We ran transition-state theory on rev-vdW-DF2//r2SCAN+rVV10 on the reaction [C8H20NSi]* + Hf(NMe2)4 → NMe2* + [C8H20NSi]Hf(NMe2)3* (Hf(NMe2)4 = tetrakis(dimethylamido)hafnium) at a full inhibitor layer of (tert-butyl)(dimethylamino)dimethylsilane (bound by SiMe2(tBu)(NMe2) → SiC8H20N* + ½ H2; 2.0 per nm²) on bare W(110) (1.48 nm² cell, gas at 10 Pa) (remark: not checked against measurements; from a constrained structure, not a true saddle; with estimated vibrations) and found that its log10[k(250 °C)/s⁻¹] for the adsorbed precursor state reacting is -31.0. We ran transition-state theory on rev-vdW-DF2//r2SCAN+rVV10 on the reaction O-H* + Ir(MeCp)(chd) → O-Ir(MeCp)(chd·H)* (Ir(MeCp)(chd) = (1,3-cyclohexadiene)(methylcyclopentadienyl)iridium) on OH-terminated amorphous SiO2 (4.1 OH nm⁻²) (1.45 nm² cell, gas at 10 Pa) (remark: this method missed its lab check on sticking probabilities; one patch of a glass that a learned potential made; the saddle may be that of another motion; the slab has a lower form; with estimated vibrations) and found that its log10[k(250 °C)/s⁻¹] for the adsorbed precursor state reacting is 4.3. We ran transition-state theory on HSE06-D3(BJ)//r2SCAN+rVV10 on the reaction [C4H9S]* + ZrCl4 → Cl* + [C4H9S]ZrCl3 at a full inhibitor layer of butanethiol (bound by BuSH + OH* → C4H9S* + H2O; 3.3 per nm²), less one molecule per cell, on OH-terminated amorphous HfO2 (6.7 OH nm⁻²) (1.19 nm² cell, gas at 10 Pa) (remark: not checked against measurements; from a constrained structure, not a true saddle; one patch of a glass that a learned potential made; with estimated vibrations) and found that its log10[k(250 °C)/s⁻¹] for the adsorbed precursor state reacting is 7.5. We ran transition-state theory on rev-vdW-DF2//r2SCAN+rVV10 on the reaction Ru(acac)2(CO)2 → Ru(acac)(CO)2* + acac* (Ru(acac)2(CO)2 = bis(acetylacetonato)dicarbonylruthenium) at a full inhibitor layer of aniline (bound by aniline → C6H6N* + ½ H2; 5.4 per nm²), less one molecule per cell, on clean Cu(111) (1.48 nm² cell, gas at 10 Pa) (remark: not checked against measurements; a higher saddle may lie on the way; a surface atom is drawn up, over an unknown barrier; an unconfirmed saddle; the inhibitors move aside, over an unknown barrier; with estimated vibrations) and found that its log10[k(250 °C)/s⁻¹] for the adsorbed precursor state reacting is -10.8. When the reaction MoO2Cl2 → MoO2Cl* + Cl* at a full inhibitor layer of butanethiol (bound by BuSH → C4H9S* + ½ H2; 5.7 per nm²) on Ru(0001), with a quarter layer of O in hcp hollows (2×2) (1.76 nm² cell, gas at 10 Pa) is calculated with transition-state theory on optB88-vdW//r2SCAN+rVV10 (remark: not checked against measurements; from a constrained structure, not a true saddle; the inhibitors move aside, over an unknown barrier; the top may be a constrained point on the way into the layer; with estimated vibrations), the log10[k(400 °C)/s⁻¹] for the adsorbed precursor state reacting is -1.6. We ran transition-state theory on optB88-vdW//r2SCAN+rVV10 on the reaction [C5H7O2]* + RuCpEt(CO)2 → Et* + [C5H7O2]Ru(C5H5)(CO)2* (RuCpEt(CO)2 = dicarbonyl(cyclopentadienyl)(ethyl)ruthenium) at a full inhibitor layer of acetylacetone (enol) (bound by Hacac → C5H7O2* + ½ H2; 3.4 per nm²) on TiN (100), bare (1.78 nm² cell, gas at 10 Pa) (remark: not checked against measurements; from a constrained structure, not a true saddle; its electronic state is in doubt; with estimated vibrations) and found that its log10[k(250 °C)/s⁻¹] for the adsorbed precursor state reacting is -34.4.